We ran r²SCAN+rVV10 shifted to the HSE06 gap on CsCuTe2Zn [Cmme] and found that its index of refraction along a at a wavelength of 589 nm is 2.65, its index of refraction along b at a wavelength of 589 nm is 2.48 and its n (E ∥ c, λ = 589 nm) is 2.68.